Simulation summary

compound  symmetry  method  result
MgPb2As2  Cmc21  r2SCAN+rVV10  me* along c 0.19 m_0; me* along b 0.77 m_0; a-axis electron effective mass 1.1 m_0
Cd2Sb2O7  Imma  DFT-r2SCAN  a-axis electron effective mass 0.23 m_0; me* along b 0.23 m_0; me* along c 0.24 m_0